Simulation summary

* C15b Laves phase MgCu4Sn, Pd on the Cu site, 1/16 substitution: DFT-PBEsol average DOS within approximately ±0.4 eV of the Fermi level 0.257 states/eV per atom
* 2H-CdI2, free-standing 2D crystal, N = 2 layers: PBEsol+D3(BJ) energy of cleavage 0.41 J/m^2